Computed values

Within r²SCAN, S trapped at a vacancy of Nb in NbAl3 (I4/mmm) (S next to 8 Al) is found to have a nearest S–Al separation of 2.36 angstrom and an off-centre distance of sulfur from the closest ideal niobium site (vacated) of 1.01 angstrom.